{"formula": "single Al adatom at an Ti-substituted A-type step of Al(111), with every second edge atom replaced by Ti", "xc": "r2SCAN+rVV10", "remark": "probably depends on the cell's size; the slab's magnetism may be an artefact; the added element's arrangement is assumed", "energy at the step's foot relative to the terrace [eV]": -1.042}